First-principles data

TbScO₃ (Pnma); r2SCAN; hole eff. mass (b direction): 0.69 m_e; m*h,∥c: 4.3 m_e; hole effective mass along [100]: 4.5 m_e
Fr2Cu2TiTe4 (C222); r2SCAN+rVV10; hole eff. mass (b direction): 0.79 m_e; m*h,∥c: 1.3 m_e; hole effective mass along [100]: 2.2 m_e
C₃₈H₃₀Cl₂O₂P₂Ru (P1̄); r2SCAN+rVV10; effective hole mass mh parallel to [111]: 16 m_e
BaSe₃ (P4̄2₁m); r2SCAN+rVV10; mh* (ab plane): 1.9 m_e; m*h,∥c: 2.4 m_e
TlPrP₂S₇ (P2₁/c); r2SCAN+rVV10; hole eff. mass (b direction): 1.1 m_e; effective mass of holes at an angle of 12° to [101̄]: 1.4 m_e; effective mass of holes at an angle of 16° to [101]: 2.5 m_e
CsMgAsS₃ (P2₁/m); r2SCAN+rVV10; hole eff. mass (b direction): 0.48 m_e; hole mass 3° off the a-axis: 2.9 m_e; hole effective mass mh* at 3° from the (001) normal: 16 m_e
Na₄MgGe₂Se₆ (C2); r2SCAN; hole effective mass perpendicular to the bc plane: 1.1 m_e; hole eff. mass (b direction): 2.1 m_e; m*h,∥c: 7.8 m_e
Cd(H₂PO₃)₂·H₂O (P1̄); r2SCAN+rVV10; effective mass of holes at an angle of 22° to [11̄0]: 3.0 m_e; effective mass of holes at an angle of 18° to [101]: 3.5 m_e; effective mass of holes at an angle of 14° to [110]: 12 m_e
C₈H₁₂Br₂Se (C2/c); r2SCAN+rVV10; hole effective mass at 9° from the normal to the bc plane: 1.0 m_e; hole effective mass at 9° from the c axis: 1.6 m_e; hole eff. mass (b direction): 1.7 m_e
Cs2NbBr4F2 (C2/m); r2SCAN+rVV10; hole eff. mass (b direction): 23 m_e; hole mass 20° off the a-axis: 48 m_e; hole effective mass mh* at 20° from the (001) normal: 48 m_e
CaFeP₂O₇ (P2₁/c); r2SCAN+U; hole effective mass along [100]: 7.7 m_e; hole eff. mass (b direction): 36 m_e
Y3O3S (R-3); r2SCAN; mh* (ab plane): 3.0 m_e; m*h,∥c: 6.9 m_e
Bi₂CoPdO₆ (P2₁/c); r2SCAN+U; hole effective mass at 4° from the c axis: 1.4 m_e; hole eff. mass (b direction): 3.0 m_e; hole effective mass at 4° from the normal to the bc plane: 6.2 m_e
YMnInS₃ (Pnma); r2SCAN; m*h,∥c: 2.0 m_e; hole eff. mass (b direction): 2.1 m_e; hole effective mass along [100]: 3.9 m_e
C4O2SCl4 (C2/c); r2SCAN+rVV10; m*h,∥c: 2.6 m_e; hole eff. mass (b direction): 7.7 m_e; hole effective mass perpendicular to the bc plane: 47 m_e
LaTa2O5N (P21); r2SCAN; hole effective mass at 9° from the c axis: 2.8 m_e; hole eff. mass (b direction): 7.2 m_e; hole effective mass at 9° from the normal to the bc plane: 15 m_e
YAuOTe (Cmme); r2SCAN; hole effective mass along [100]: 0.22 m_e; hole eff. mass (b direction): 0.38 m_e; m*h,∥c: 1.9 m_e
Pb₂ScPaO₆ (C2/m); r2SCAN; hole effective mass at 5° from the c axis: 0.68 m_e; hole eff. mass (b direction): 0.81 m_e; hole effective mass at 5° from the normal to the bc plane: 1.1 m_e
SrGeF (R3̄m); r2SCAN; mh* (ab plane): 3.0 m_e; m*h,∥c: 0.51 m_e
CaBiO₃ (R3); r2SCAN; mh* (ab plane): 2.5 m_e; m*h,∥c: 1.1 m_e
Rb₃BaMg₂H₉ (P3̄m1); r2SCAN; mh* (ab plane): 0.86 m_e; m*h,∥c: 1.0 m_e
BaSi₄O₉ (P6̄c2); r2SCAN; mh* (ab plane): 6.1 m_e; m*h,∥c: 1.2 m_e
Cd3In2Cl8 (C2/m); r2SCAN+rVV10; hole effective mass at 9° from the normal to the bc plane: 1.2 m_e; hole eff. mass (b direction): 3.0 m_e; hole effective mass at 9° from the c axis: 3.3 m_e
Mg3VCl8 (R-3m); r2SCAN+U+rVV10; mh* (ab plane): 16 m_e; m*h,∥c: 24 m_e
RbPbVBr6 (C2); r2SCAN+U+rVV10; hole eff. mass (b direction): 1.7 m_e; effective mass of holes at an angle of 16° to [101]: 3.5 m_e; effective mass of holes at an angle of 13° to [101̄]: 5.0 m_e
Li₂ScPuO₆ (R3); r2SCAN; mh* (ab plane): 2.9 m_e; m*h,∥c: 2.5 m_e
Y₂O₂(CO₃) (Cmcm); r2SCAN; m*h,∥c: 1.1 m_e; hole eff. mass (b direction): 2.0 m_e; hole effective mass along [100]: 3.2 m_e
Fe2PaVO8 (I-4m2); r2SCAN+U; mh* (ab plane): 1.1 m_e; m*h,∥c: 4.2 m_e
SrRuTeO₆ (P312); r2SCAN; mh* (ab plane): 1.7 m_e
SrLaCuSe3 (Cmcm); r2SCAN+rVV10; hole effective mass along [100]: 1.2 m_e; hole eff. mass (b direction): 1.7 m_e; m*h,∥c: 1.9 m_e
KGaThCl₆ (P3̄1c); r2SCAN+rVV10; mh* (ab plane): 1.1 m_e; m*h,∥c: 1.1 m_e
Mn3O2(BO3) (Pbam); r2SCAN+U; hole eff. mass (b direction): 6.8 m_e; hole effective mass along [100]: 12 m_e; m*h,∥c: 26 m_e